Calculated properties

RhZn (C2/m) was studied in DFT (r2SCAN), where its ħω_p equals 5.20 eV, its square root of the mean-square Fermi velocity equals 6.00 ×10⁵ m/s, its product of resistivity and mean free path equals 11.9 ×10⁻¹⁶ Ω m², its lowest plasma frequency ω_p equals 3.68 eV, its ω_p,max equals 5.89 eV and its resistivity–mean free path product along the best axis equals 9.10 ×10⁻¹⁶ Ω m².